Simulation summary

With DFT-r2SCAN, we obtain for Sr3Cu2O4 (Cmcm) a volume of 15.0 Å³/atom.
With r2SCAN+rVV10, we obtain for CaTlInSb2 (R-3m) a volume of 32.6 Å³/atom.